Simulation summary

r2SCAN run on am-InGaZnO4, Ga atom (neighbours O at 1.83, 1.85, 1.86 and 1.92 Å; nearest metal Zn at 2.89 Å; 6.32 Å from the defect) at an O vacancy holding one H (charge 0; as H on metal; the missing O was bonded to 3 In and 1 Zn; nearest metals In at 2.1 Å, Zn at 2.3 Å, In at 2.5 Å, In at 2.8 Å and Ga at 3.0 Å) (remark: a learned potential made the glass; this form is never the stable one in HSE06) finished: s-orbital spin population in the atom's PAW sphere = -0.002 electrons, p contribution to the atom's net spin in its projector augmented-wave (PAW) sphere = -0.001 electrons, d contribution to the atomic spin moment inside the PAW sphere = 0.006 electrons